Ga2Rh3Sc in P-3m1 / r2SCAN / ΔE_f -0.9 eV/atom
CuMn5P4O16 in P21 / r²SCAN+U / ΔE_f -2.3 eV/atom
FePd8Zn2 in Immm / r2SCAN / ΔE_f -0.3 eV/atom
CrNi14Ir in Amm2 / r2SCAN / ΔE_f 0.0 eV/atom